With PET-MAD-S 1.6 (machine-learned potential), we obtain for CsGaF4 (space group I-4m2) a shear modulus (Hill average) of 8.38 GPa, a Young's modulus (Hill average) of 21.99 GPa, an elastic constant C11 of 36.11 GPa, an elastic constant C12 of 10.04 GPa, an elastic constant C13 of 14.94 GPa and an elastic constant C33 of 25.03 GPa. Calculations on GaIn$_{4}$P$_{4}$As (space group R3m, rhombohedral) with SevenNet-0 (machine-learned potential) yield a shear modulus (Hill average) of 23.93 GPa, a Young's modulus (Hill average) of 62.43 GPa, an elastic constant C11 of 90.29 GPa, an elastic constant C12 of 37.68 GPa, an elastic constant C13 of 33.48 GPa and an elastic constant C33 of 89.80 GPa. With MACE-MPA-0 (machine-learned potential), we obtain for TaW3Si8 (space group I4/mmm) a shear modulus (Hill average) of 184.7 GPa, a Young's modulus (Hill average) of 456.5 GPa, an elastic constant C11 of 561.9 GPa, an elastic constant C12 of 113.9 GPa, an elastic constant C13 of 151.0 GPa and an elastic constant C33 of 650.2 GPa. With DFT-PBEsol, we obtain for InAl$_{3}$Sb$_{2}$As$_{2}$ (space group Amm2, orthorhombic) a shear modulus (Hill average) of 30.05 GPa, a Young's modulus (Hill average) of 76.87 GPa, a Poisson's ratio (Hill average) of 0.279, a Vickers hardness (empirical estimate) of 4.537 GPa and a longitudinal speed of sound in a polycrystal of 4.674 km/s. With SevenNet-0 (machine-learned potential), we obtain for L10 PdPt (space group P4/mmm) a shear modulus (Hill average) of 46.32 GPa, a Young's modulus (Hill average) of 128.2 GPa, an elastic constant C11 of 300.6 GPa, an elastic constant C12 of 105.6 GPa, an elastic constant C13 of 163.1 GPa and an elastic constant C33 of 204.9 GPa. Calculations on MgTl$_{2}$N$_{2}$ (space group R$\bar{3}$m, rhombohedral) with MACE-MPA-0 (machine-learned potential) yield a shear modulus (Hill average) of 31.64 GPa, a Young's modulus (Hill average) of 84.24 GPa, an elastic constant C11 of 134.7 GPa, an elastic constant C12 of 64.03 GPa, an elastic constant C13 of 39.68 GPa and an elastic constant C33 of 196.3 GPa. With PET-OMAD-S (machine-learned potential), we obtain for SrTiPt2Ga2 (space group Imm2) a shear modulus (Hill average) of 36.46 GPa, a Young's modulus (Hill average) of 96.98 GPa, a Poisson's ratio (Hill average) of 0.330, a longitudinal speed of sound in a polycrystal of 3.855 km/s, a transverse speed of sound in a polycrystal of 1.942 km/s and an elastic Debye temperature of 242.8 K. With PET-OMat-S (machine-learned potential), we obtain for Mn$_{6}$NiAlC$_{2}$ (space group P4/mmm, tetragonal) a shear modulus (Hill average) of 79.86 GPa, a Young's modulus (Hill average) of 192.4 GPa, an elastic constant C11 of 270.0 GPa, an elastic constant C12 of 36.89 GPa, an elastic constant C13 of 32.91 GPa and an elastic constant C33 of 233.9 GPa.